[hybrid DFT (HSE06)] ScRuGe [P-62m]: N(E) within ~0.2 eV of EF = 0.179 states/eV per atom
[LAK] ZrMoW4 [F-43m, #216]: N(E) within ~0.2 eV of EF = 0.880 states/eV per atom
[DFT (LDA)] Rb2MoCl4Br2 [I4/mmm, #139]: N(E) within ~0.2 eV of EF = 0.514 states/eV per atom, spin polarization near the Fermi level = 99.92 %, highest spin magnetic moment among all atomic sites = 1.605 Bohr magnetons
[HISS] CoPdNi4 [P3m1, #156], uniaxial strain ∥ [11-20]: +2.4%, transverse dimensions constant (remark: doubtful: the cell isn't fully relaxed): N(E) within ~0.2 eV of EF = 0.280 states/eV per atom, spin polarization near the Fermi level = -21.06 %, highest spin magnetic moment among all atomic sites = 1.974 Bohr magnetons, total energy per atom referenced to zero strain = -49.18 meV/atom, uniaxial stress σ (positive in tension) = 4.926 GPa
[hybrid DFT (HSE06)] BaSnZnSb2 [Cmc2_1, #36]: N(E) within ~0.2 eV of EF = 0.078 states/eV per atom
[SCAN] MoPt4 [I4/m, #87], biaxial ε∥ = +0.5%, (001) plane: N(E) within ~0.2 eV of EF = 0.930 states/eV per atom
[DFT (r2SCAN)] FeCoNi2 [P4/mmm], +2% biaxial strain in the (001) plane: N(E) within ~0.2 eV of EF = 0.629 states/eV per atom, average Fermi velocity = 3.828 10⁵ m/s, spin polarization near the Fermi level = -55.31 %, highest spin magnetic moment among all atomic sites = 3.079 Bohr magnetons, total energy per atom referenced to zero strain = 8.095 meV/atom, average in-plane stress (tensile positive) = 5.467 GPa
[r²SCAN+rVV10] TiNbCoAl5 [P4/mmm, #123]: N(E) within ~0.2 eV of EF = 0.525 states/eV per atom
[optB86b-vdW] CdAl4N4Te [R3m, #160]: N(E) within ~0.2 eV of EF = 0.138 states/eV per atom
[SCAN+rVV10] VCu2Zn [P4/mmm, #123]: N(E) within ~0.2 eV of EF = 0.674 states/eV per atom, average Fermi velocity = 4.562 10⁵ m/s
[TASK] Be2ZnAs2 [P3m1]: N(E) within ~0.2 eV of EF = 0.070 states/eV per atom
[hybrid DFT (HSE06)] RePd2 [Cmcm], on the lattice of ReNi2: N(E) within ~0.2 eV of EF = 0.383 states/eV per atom